PET-OMat-S (machine-learned potential) gives orthorhombic Mo<sub>3</sub>Nb<sub>2</sub> [Fmmm] a highest phonon frequency at q = 0 for the cell used in the calculation of 250.8 1/cm.
LDA predicts that Hg2MgZn3S6 [Cm] has a hole effective mass (harmonic mean over directions) of 0.269 m_e.
r2SCAN gives orthorhombic Cu<sub>3</sub>SeF<sub>2</sub> [Immm] a calculated density of 6.249 g/cm³, a mean distance to the closest neighbouring atom of 2.157 angstrom, an a-axis length of 3.258 angstrom, a lattice constant b of 4.579 angstrom, a unit-cell edge length c of 10.96 angstrom and a ⟨d<sub>NN</sub>⟩ (Cu site, 6-fold coordination) of 2.420 angstrom.
r2SCAN gives Pb2SeTe [P4/nmm] a heat of formation of -0.6 eV per atom.